First-principles data

| crystal | space group | theory | ΔE_f [eV per atom] |
|---|---|---|---|
| Lu2InH2 | #139 | r2SCAN meta-GGA | -0.7 |
| CuGa4 | #123 | r2SCAN+rVV10 | 0.0 |
| Nb3Te | #223 | r2SCAN meta-GGA | -0.2 |
| Ni3GaAl3Si2 | #119 | DFT (PBE) | -0.5 |
| La3Th | #221 | DFT (PBEsol) | 0.1 |
| Pt2GaAl2 | #164 | rev-vdW-DF2 | -0.8 |
| K4ZnP2 | R-3m | r2SCAN meta-GGA | -0.5 |
| LiGeBO4 | I-4 | r2SCAN meta-GGA | -2.3 |
| MAB phase Mo2AlB2 | #65 | r2SCAN meta-GGA | -0.5 |
| Na2AuIn | #216 | r2SCAN meta-GGA | -0.3 |
| RbY2H6 | #139 | r2SCAN meta-GGA | -0.5 |
| RbKCu2H4 | #44 | r2SCAN meta-GGA | -0.2 |